DFT results

[harmonic transition-state theory on r2SCAN+rVV10//rev-vdW-DF2] decomposition AlClI2* → AlClI* + I* over Al-terminated γ-TiAl(110) (remark: the same calculation in rev-vdW-DF2 missed its lab check on barriers; no saddle was found on the path; the slab's lower magnetic state isn't used): lg(k_fwd/s⁻¹) at 200 °C = 12.6, lg(k_fwd/s⁻¹) at 300 °C = 12.8, lg(k_fwd/s⁻¹) at 400 °C = 12.9, log10(k_rev/s⁻¹) at 300 °C, per site at unit coverages = 12.6, log10 of the reactive sticking coefficient at 300 °C = 0.0